First-principles data

[HSE06] tetragonal AgCuBeGeSe4 (space group I-4): theoretical band gap = 0.81 eV
[r2SCAN+rVV10] trigonal Sn3Ti2S4Se6 (space group P3m1) (remark: doubtful: the gap is so narrow that the bands may be crossed or inverted): theoretical band gap = 0.08 eV
[HSE06] rhombohedral Cu3Li2KP2 (space group R-3m): theoretical band gap = 0.97 eV
[r2SCAN] rhombohedral ordered CdS0.6Se0.2Te0.2 (space group R3m): theoretical band gap = 0.25 eV